Compound & Symmetry & System & Functional & Remark & Result \\
\hline
SrCa$_2$Au$_3$ & P4/mmm & - & WC & - & heat of formation -0.74 eV per atom \\
Y$_6$Zn$_5$Al & Cmmm & - & DFT-PBEsol & - & frequency of the lowest Γ-point optical mode (negative values denote imaginary frequencies) 56.63 1/cm \\
AgCu$_2$ & Cm & neutral Cu on the Ag site (site 1 of 3), 36-atom cell, Cu-rich & hybrid DFT (HSE06) & doubtful: it includes the strain energy of another functional's geometry & E$_f$ 0.12 eV \\
Sn$_3$GeS$_4$Se$_4$ & Pm & - & HSE06+D3 & - & cell volume per atom 24.2 Å^3/atom \\
Sc$_3$Pd$_2$Zn$_3$ & P$\bar{6}$2m & - & MACE-MPA-0 (machine-learned potential) & - & cell volume per atom 18.5 Å^3/atom \\
Nb$_4$MoGe$_3$ & I4/mcm & - & SevenNet-0 (machine-learned potential) & without LO-TO splitting & highest Γ-point phonon frequency 266 1/cm \\
Pb$_4$CdSTe$_4$ & R$\bar{3}$m & - & DFT (r2SCAN) & - & cell volume per atom 31.7 Å^3/atom \\
HCoOCl & P6$_3$mc & (11$\bar{2}$0) slab, 8.2 Å film & DFT-PBEsol & - & maximum atom-resolved spin moment 2.499 μ_B \\